Calculated properties

Formula & Symmetry & Method & Result \\
\hline
ordered LaMg$_{0.5}$Zn$_{1.5}$Ga$_2$ & P$\bar{4}$m2, no. 115 & r²SCAN & electrons per atom (filled shells, Ga 4s) 1.3; band centre from the Fermi level (filled shells, Ga 4s) -6.29 eV; electrons per atom (filled shells, Ga 4p) 2.7; band centre from the Fermi level (filled shells, Ga 4p) -2.35 eV \\
K$_3$Sr$_2$AmO$_6$ & C2/m, no. 12 & r²SCAN & electrons per atom (filled shells, K 3p) 5.9; band centre from the valence band top (filled shells, K 3p) -13.14 eV; electrons per atom (filled shells, Am 6d) 1.5; band centre from the valence band top (filled shells, Am 6d) -2.73 eV; electrons per atom (filled shells, Am 5f) 5.8; band centre from the valence band top (filled shells, Am 5f) -1.15 eV \\
MnPd4Ag & Pmmm & r²SCAN & electrons per atom (filled shells, Mn 3d) 5.4; band centre from the Fermi level (filled shells, Mn 3d) -3.19 eV; electrons per atom (filled shells, Pd 4d) 9.4; band centre from the Fermi level (filled shells, Pd 4d) -2.36 eV; electrons per atom (filled shells, Ag 4d) 9.8; band centre from the Fermi level (filled shells, Ag 4d) -4.31 eV \\
Ni$_3$Au$_5$ & Cmmm, no. 65 & r²SCAN & electrons per atom (filled shells, Ni 3d) 8.9; band centre from the Fermi level (filled shells, Ni 3d) -1.29 eV; electrons per atom (filled shells, Au 5d) 9.7; band centre from the Fermi level (filled shells, Au 5d) -4.64 eV \\